HSE06 gives Ru on Ga's site in wurtzite GaN (space group P63mc) (charge -1, spin 2, about Cs symmetry, nucleus: Ru with 4 N at 2.13 to 2.16 Å, part of the defect and with the most spin) (remark: not checked against measurements; the ground state is unsure) a ¹⁰¹Ru quadrupole coupling constant CQ of 228 MHz and an EFG asymmetry (Vxx − Vyy)/Vzz of 0.02.